Q: What does LAK on r²SCAN geometries give for an O atom (bonded to 1 In and 2 Zn; to 1 In and 3 Zn without the defect; 2.69 Å from the defect) at an O vacancy holding one H (charge +1; as H on metal; the missing O was bonded to 2 In and 1 Ga; nearest metals Ga at 1.8 Å, In at 2.5 Å, In at 2.5 Å, Zn at 3.2 Å and In at 3.6 Å) in a-In–Ga–Zn–O with cation ratio In:Ga:Zn = 5:1:6 (remark: such values missed their lab check; a learned potential made the glass)?
A: The ¹⁷O quadrupolar coupling constant C_Q is 4.23 MHz.

Task: estimate the r²SCAN+rVV10 result for a surface O atom (bonded to H and 3 Cu; 0.1 Å below the adsorbate-free surface's top heavy atom) beside reacted HF (split into F (on Cu) and H (on O)) on bare Cu2O(111) (coverage 0.81 per nm²) (remark: another termination may be more stable; the surface is metastable, as it has a lower form; includes a rearrangement of the slab; other products may be lower).
Answer: d(O–H) 0.97 angstrom, d_min(O–Cu) 1.85 angstrom and max. O-Cu bond distance 1.93 angstrom

Task: estimate the HSE06-D3(BJ)//r²SCAN+rVV10 result for a neutral Al atom on C's site in clean 2×1-reconstructed diamond(001) (1.01 nm² simulation cell) (remark: r2SCAN+rVV10 missed its lab check; a structure isn't fully relaxed; includes a rearrangement of the surface; its electronic state is in doubt; the dopant has lost some of that site's bonds).
Answer: energy change on moving the atom from the ninth to the second layer -4.69 eV

Q: What does RPBE//rev-vdW-DF2 give for H2 dissociation (H2* → 2 H*) on Ir(211) with 2.2 preadsorbed Cp ligands per nm² (periodic surface cell of 1.82 square nanometres) (remark: not checked against measurements; it may split as it lands)?
A: The reaction energy E_rxn, non-interacting separate adsorbates is -0.90 eV.

Task: estimate the r²SCAN+rVV10 result for the band of the antisymmetric deformation of CH3 bonded to C (mixed with the antisymmetric deformation of CH3 bonded to N; 3 modes per cell) at the reacting site before the step N-Hf(NH2)(NEtMe)2* + NH3 → N-Hf(NH2)2(NEtMe)* + HNEtMe (earlier: Hf(NEtMe)4 binds at N-H and loses NEtMe as HNEtMe, then NH3 replaces the grafted group's NEtMe with NH2, releasing HNEtMe) on β-phase Si3N4 (0001) surface with areal densities of 6.0 NH2/nm² and 6.0 NH/nm² (slab model with a cell area of 1.5 nm²) (remark: not checked against measurements).
Answer: per-cell infrared absorption intensity for light polarized normal to the surface 7.5 km/mol

Task: estimate the PBEsol ΔSCF on r²SCAN+rVV10 geometries result for a Mo atom (in F5Mo; bonded to 5 F, and to O of the surface) of reacted MoF6 (split into F5Mo (on O) and F (on Hf)) on aminated (001) surface of monoclinic HfO2 with 3.8 bridging NH2 and 3.8 bridging OH groups per nm² (adsorbed at an areal density of 0.95/nm²) (remark: not checked against measurements; the surface is metastable, as it has a lower form; other products may be lower; less sure, as electrons probably drifted into a level that the hole pulls down; less sure for a transition metal in a compound).
Answer: Mo 3d5/2 XPS peak shift in binding energy, referenced to Mo with 6 bonded F neighbours in MoF6 vapour -5.06 eV

Q: What does binary-encounter-Bethe (BEB) theory on G0W0 levels//ωB97X-D3(BJ) give for gaseous Te(SiMe3)Cl (name: chloro(trimethylsilyl)tellurium) (remark: this method missed its lab check)?
A: The peak total electron-impact ionisation cross-section is 22.4 Å².

Q: What does r²SCAN ΔSCF give for As on Te's site next to P on Te's site in zinc-blende CdTe (space group F-43m) (charge +2, atom: As with 1 P at 2.34 Å, 2 Cd at 2.65 to 2.85 Å and 1 Te at 2.71 Å, part of the defect) (remark: such values missed their lab check)?
A: The As 3d core-level shift with respect to As_Te in the -1 charge state is 2.26 eV, the initial-state contribution to the As 3d core-level shift relative to substitutional As on the Te site in charge state -1 is 2.24 eV and the final-state contribution to the As 3d core-level shift relative to As on the Te site in charge state -1 is 0.02 eV.